DFT results

When LaAg5F8 in I-4m2 is calculated with DD-RSH-CAM with spin-orbit coupling, the calculated smallest vertical gap relative to the band gap E$_g$, both from DD-RSH-CAM is 0.19 eV. When ilmenite cadmium metastannate is calculated with DD-RSH-CAM with spin-orbit coupling, the calculated smallest vertical gap relative to the band gap E$_g$, both from DD-RSH-CAM is 0.05 eV. When Ag$_4$NaF$_5$ in I4/m is calculated with DD-RSH-CAM with spin-orbit coupling, the calculated smallest vertical gap relative to the band gap E$_g$, both from DD-RSH-CAM is 0.04 eV. When Cd$_6$PbO$_8$ in Fm$\bar{3}$m is calculated with DD-RSH-CAM with spin-orbit coupling, the calculated smallest vertical gap relative to the band gap E$_g$, both from DD-RSH-CAM is 0.00 eV.